First-principles data

gallium nitride (GaN), interstitial F atom next to substitutional P on the N site, charge 0, spin 1/2, about Cs symmetry, nucleus: Ga with 4 N at 1.96 to 2.01 Å and 1 F at 2.08 Å, 3.75 Å from the atom with the most spin, mean of 2 alike
functional: DD-PBE0 on HSE06 geometries
remark: this charge is never the stable one
CQ(⁶⁹Ga): -5.26 MHz
spin density integrated over the atom's Voronoi cell: -0.001 electrons